Calculations on Li$_{4}$CuBr$_{5}$ in R3m with TASK yield an average electron effective mass of 0.45 m_e.
With r2SCAN+SOC, we obtain for Rb2LaBiTe2S2 in P2/m (remark: doubtful) an average electron effective mass of 0.34 m_e.